DFT results

[r2SCAN+SOC] BiAgSeS in P3m1: mean atomic volume = 26.2 A^3/atom
[DFT (PBEsol)] InAl3As4 in P-43m, +0.8% uniaxial strain along [001]: mean atomic volume = 24.2 A^3/atom